First-principles data

Within PET-OMat-S+D3(BJ) (machine-learned potential), In2Ga2AlN5 in Cm, #8 is found to have a bulk modulus B of 156 GPa. Within r2SCAN, MnGaGe (100) in I4/mmm, #139 (film 7.8 angstroms in thickness) is found to have a surface formation energy of 1.03 J/m^2.